Calculated properties

Within M05-2X, Nb_Zn in ZnTe [F-43m, #216] (1 of 16 replaced) (remark: doubtful: the k-mesh, or the interpolation on it, may be too coarse) is found to have a calculated largest eigenvalue gap in the neighborhood of the Fermi level of 1.766 eV and a calculated energy of the lowest unoccupied state relative to the highest occupied state of 1.766 eV. Experimentally, undoped ZnTe (cubic, F-43m) has a band gap of 2.25 eV (300 K).